According to r2SCAN with HSE06 band edges, copper on the magnesium site in orthorhombic Rb$_4$Mg$_3$H$_{10}$ in Cmce (8f (0, 0.12, 0.84), at equilibrium with the competing phases the host would decompose into) (remark: further charges may be stable) has a defect formation energy with E$_F$ halfway between the VBM and CBM of 2.34 eV.
At the r2SCAN level, the (001) face of orthorhombic PtP$_2$O$_6$ in Pmna (top layer a half-occupied layer of O, then 2 O and PtP$_2$) shows an O surface-atom displacement along the outward normal, referenced to the slab center of 0.03 Å.
According to HSE06, the (01$\bar{1}$5) face of rhombohedral BaCo$_2$(AsO$_4$)$_2$ (BCAO) in R$\bar{3}$ (top layer O, then O, from the bulk band edges) has an EA of 3.7 eV.
According to r2SCAN, Ca2V2O7 in P-1 has a mean atomic volume of 13 Å³ per atom.